An O vacancy holding one H (charge 0; as H on metal; the missing O was bonded to 3 In and 1 Zn; nearest metals Zn at 1.9 Å, In at 2.0 Å, In at 2.3 Å, In at 2.6 Å and Zn at 3.7 Å) in amorphous InGaZnO_x (In/Ga/Zn molar ratio 1/1/2) was studied in HSE06 on r²SCAN geometries (remark: not checked against measurements; a learned potential made the glass; it may ionize in a larger cell; this form is never the stable one in HSE06), where its standard deviation of the full EPR spectrum due to In, Ga and H hyperfine splittings equals 571.2 mT, its square root of the second central moment of the full EPR spectrum due to In, Ga and H hyperfine interactions without the nucleus contributing most equals 129.9 mT and its fractional spin participation ratio in a supercell of approximately 160 atoms equals 0.040.

Within HSE06 on r²SCAN geometries, an O vacancy holding one H (charge 0; as H on metal; the missing O was bonded to 1 In, 1 Ga and 1 Zn; nearest metals In at 2.1 Å, Zn at 2.1 Å, Ga at 3.0 Å, Ga at 3.5 Å and Zn at 3.7 Å) in amorphous InGaZnO4 of low density (4.75 g/cm³) (remark: not checked against measurements; a learned potential made the glass; this form is never the stable one in HSE06) is found to have a standard deviation of the full EPR spectrum due to In, Ga and H hyperfine splittings of 750.7 mT, a square root of the second central moment of the full EPR spectrum due to In, Ga and H hyperfine interactions without the nucleus contributing most of 7.2 mT and a fractional spin participation ratio in a supercell of approximately 170 atoms of 0.015.

Within LAK on r²SCAN geometries, an O vacancy holding one H (charge 0; as H on metal; the missing O was bonded to 2 Ga and 1 Zn; nearest metals Zn at 1.7 Å, Ga at 2.1 Å, Ga at 2.1 Å, Ga at 3.4 Å and Zn at 3.4 Å) in amorphous GaZnO_x (Ga/Zn = 1/2) (remark: not checked against measurements; a learned potential made the glass; it may ionize in a larger cell; this form is never the stable one in HSE06) is found to have a standard deviation of the full EPR spectrum due to In, Ga and H hyperfine splittings of 135.9 mT, a square root of the second central moment of the full EPR spectrum due to In, Ga and H hyperfine interactions without the nucleus contributing most of 14.8 mT and a fractional spin participation ratio in a supercell of approximately 160 atoms of 0.035.

Within HSE06 on r²SCAN geometries, an O vacancy holding one H (charge 0; as H on metal; the missing O was bonded to 1 In, 1 Ga and 2 Zn; nearest metals Ga at 1.6 Å, In at 2.0 Å, Zn at 2.6 Å, Zn at 2.7 Å and Zn at 2.7 Å) in amorphous In-Ga-Zn oxide (In:Ga:Zn = 5:1:6) (remark: not checked against measurements; a learned potential made the glass; it may ionize in a larger cell; this form is never the stable one in HSE06) is found to have a standard deviation of the full EPR spectrum due to In, Ga and H hyperfine splittings of 195.7 mT, a square root of the second central moment of the full EPR spectrum due to In, Ga and H hyperfine interactions without the nucleus contributing most of 50.3 mT and a fractional spin participation ratio in a supercell of approximately 160 atoms of 0.055.

An O vacancy (charge +1; the missing O was bonded to 2 Ga and 1 Zn; nearest metals Ga at 1.7 Å, Zn at 1.7 Å, Ga at 2.9 Å, Ga at 3.1 Å and Ga at 3.3 Å) in amorphous InGaZnO_x (In/Ga/Zn molar ratio 1/4/1) was studied in r²SCAN (remark: not checked against measurements; a learned potential made the glass; this form is never the stable one in HSE06), where its standard deviation of the full EPR spectrum due to In, Ga and H hyperfine splittings equals 95.9 mT, its square root of the second central moment of the full EPR spectrum due to In, Ga and H hyperfine interactions without the nucleus contributing most equals 8.1 mT and its fractional spin participation ratio in a supercell of approximately 170 atoms equals 0.033.

Within r²SCAN, an O vacancy with one H 3.1 Å away (charge 0; as H on metal; the missing O was bonded to 1 In and 2 Ga; the metals nearest to the vacant site are Ga at 1.9 Å, Ga at 2.2 Å, In at 2.2 Å, Ga at 2.6 Å and Ga at 3.5 Å) in amorphous InGaO_x (In/Ga = 1/1) (remark: not checked against measurements; a learned potential made the glass; it may ionize in a larger cell; this form is never the stable one in HSE06) is found to have a standard deviation of the full EPR spectrum due to In, Ga and H hyperfine splittings of 95.4 mT, a square root of the second central moment of the full EPR spectrum due to In, Ga and H hyperfine interactions without the nucleus contributing most of 58.8 mT and a fractional spin participation ratio in a supercell of approximately 180 atoms of 0.038.

An O vacancy holding one H (charge 0; as H on metal; the missing O was bonded to 2 In and 1 Zn; nearest metals In at 1.9 Å, Zn at 2.0 Å, In at 2.5 Å, Ga at 3.3 Å and In at 3.5 Å) in amorphous In-Ga-Zn oxide (In:Ga:Zn = 3:1:1) was studied in LAK on r²SCAN geometries (remark: not checked against measurements; a learned potential made the glass; it may ionize in a larger cell; this form is never the stable one in HSE06), where its standard deviation of the full EPR spectrum due to In, Ga and H hyperfine splittings equals 386.8 mT, its square root of the second central moment of the full EPR spectrum due to In, Ga and H hyperfine interactions without the nucleus contributing most equals 26.5 mT and its fractional spin participation ratio in a supercell of approximately 170 atoms equals 0.038.

An O vacancy (charge +1; the missing O was bonded to 1 Ga and 3 Zn; nearest metals Ga at 1.7 Å, Zn at 2.0 Å, Zn at 2.6 Å, Zn at 2.8 Å and Ga at 3.2 Å) in amorphous GaZnO_x (Ga/Zn = 1/5) was studied in LAK on r²SCAN geometries (remark: not checked against measurements; a learned potential made the glass; this form is never the stable one in HSE06), where its standard deviation of the full EPR spectrum due to In, Ga and H hyperfine splittings equals 82.2 mT, its square root of the second central moment of the full EPR spectrum due to In, Ga and H hyperfine interactions without the nucleus contributing most equals 1.5 mT and its fractional spin participation ratio in a supercell of approximately 150 atoms equals 0.043.